{"formula": "orthorhombic CoFeB (110) surface", "sg": "Fmmm", "case": "3.6-Å-thick slab", "xc": "DFT (PBE)", "net magnetic moment [μB per atom]": 1.14}
{"formula": "trigonal ordered W0.5Mo0.5S1.25Se0.75", "sg": "P3m1", "case": "neutral vacancy on the Mo sublattice (site 2 of 2), cell size N_atoms = 36", "xc": "rVV10", "remark": "doubtful", "net spin moment of the cell [μB]": 0.159, "largest spin moment on one atom [μB]": 0.047}
{"formula": "rhombohedral ordered In0.2Ga0.8Sb (11-20) surface", "sg": "R3m", "case": "6.6-Å-thick slab", "xc": "PET-OMAD-S+D3(BJ) (machine-learned potential)", "surface energy [J/m²]": 0.74}
{"formula": "CuPt-ordered In0.5Ga0.5P (11-20) surface", "sg": "R3m", "case": "8.0-Å-thick slab", "xc": "AM05", "ionization potential [eV]": 5.23}
{"formula": "orthorhombic ordered Si0.5Sn0.5", "sg": "Pmm2", "case": "Sn-site As (site 3 of 4), 25% As substitution", "xc": "DFT (LDA)", "remark": "doubtful", "net spin moment of the cell [μB]": 0.005, "largest spin moment on one atom [μB]": 0.002}
{"formula": "tetragonal InPd2Lu2 (100) surface", "sg": "P4/mbm", "case": "3.8-Å-thick slab", "xc": "DFT (r2SCAN)", "surface energy [J/m²]": 1.40}
{"formula": "VSi2", "case": "(0001) film, around 8 angstroms thick, outermost vanadium swapped out for tantalum", "xc": "revPBE", "work function [eV]": 3.72}
{"formula": "orthorhombic HfTiCrN3", "sg": "Imm2", "xc": "MACE-MPA-0 (machine-learned potential)", "remark": "without LO-TO splitting", "highest zone-center phonon frequency [cm⁻¹]": 502}
{"formula": "full-Heusler SnCo2V", "xc": "WC", "remark": "doubtful: the smearing may have much effect on the result", "net magnetic moment [μB per atom]": 0.73, "expt.": "saturation moment per atom = 0.302 μB (L2_1 Heusler)"}
{"formula": "tetragonal ordered MgSn0.5Si0.5N2", "sg": "I-4", "xc": "PET-OMAD-S (machine-learned potential)", "formation energy [eV per atom]": -0.84}
{"formula": "monoclinic PdPtTe4", "sg": "P21/c", "case": "neutral vacancy on the Te sublattice (next to 1 Pd, 2 Pt and 1 Te), vs. pure elements, 24 atoms/cell", "xc": "rVV10", "remark": "doubtful", "formation energy [eV]": 1.52}
{"formula": "rhombohedral ordered Sc0.6Al0.4N", "sg": "R-3m", "case": "neutral vacancy on the Sc sublattice (site 2 of 2), vs. pure elements, 40 atoms/cell", "xc": "DFT (PBEsol)", "formation energy [eV]": 9.23}
{"formula": "monoclinic ordered GaTe0.375Se0.375S0.25", "sg": "Pm", "xc": "DFT (LDA)", "hole mass (harmonic mean over directions) [m_e]": 0.251}
{"formula": "KYS2", "sg": "R-3m", "case": "(11-20) surface, 6.1 Å film", "xc": "DFT (PBE)", "ionization potential [eV]": 4.27}
{"formula": "monoclinic ordered In0.75Ga0.25S", "sg": "Cm", "case": "sheet, 1 monolayer", "xc": "HSE06@PBE", "theoretical band gap [eV]": 2.63}
{"formula": "monoclinic ordered In0.4Ga0.6As0.6Sb0.4", "sg": "Cm", "case": "neutral vacancy on the As sublattice (site 3 of 3), vs. pure elements, 30 atoms/cell", "xc": "MACE-MPA-0 (machine-learned potential)", "formation energy [eV]": 1.38}
{"formula": "Ru", "case": "(0001) film, around 8 angstroms thick, outermost ruthenium swapped out for cobalt", "xc": "DFT (PBEsol)", "theoretical band gap [eV]": 0.00}
{"formula": "cubic SnSe2", "sg": "Fd-3m", "xc": "DFT (PBE)", "lattice constant a [Å]": 11.04, "density [g/cm³]": 5.462, "mean distance to the nearest neighbour [Å]": 2.747, "shortest distance between two atoms [Å]": 2.747, "expt.": "SnSe2 (trigonal, P-3m1): density = 6.01 g/cm³"}
{"formula": "rhombohedral ordered Na0.5Li0.5Ta0.5Nb0.5O3", "sg": "R3", "case": "neutral vacancy on the Na sublattice, vs. pure elements, 40 atoms/cell", "xc": "DFT (r2SCAN)", "remark": "doubtful: it includes the strain energy of another functional's geometry", "formation energy [eV]": 5.06}
{"formula": "tetragonal RhLaSi3", "sg": "I4mm", "case": "neutral interstitial Si, vs. pure elements, 25 atoms/cell", "xc": "DFT (PBEsol)", "formation energy [eV]": 2.49}
{"formula": "mullite-type Al4Bi2O9", "xc": "HSE06@PBE", "theoretical widest gap near the Fermi level [eV]": 4.049, "theoretical gap between filled and empty levels [eV]": 4.049}
{"formula": "HfTi2", "sg": "P-6m2", "case": "(11-20) surface, 11.6 Å film", "xc": "PW91", "remark": "doubtful: it includes the strain energy of another functional's geometry", "surface energy [J/m²]": 2.04}
{"formula": "ZrSi2", "sg": "Cmcm", "case": "(001) surface, 5.5 Å film", "xc": "AM05", "density of states within about 0.2 eV of the Fermi level [states/eV per atom]": 0.499}
{"formula": "monoclinic W2NbS5Se", "sg": "Cm", "xc": "PBE+D3(BJ)", "mean spacing of the layers [Å]": 5.965}